## TaRu(110) [P4/mmm]/RbLaO2(10-14) [R-3m] junction
r²SCAN+rVV10 results
shortest interfacial contact distance: 1.92 Å
interface dipole: 4.09 eV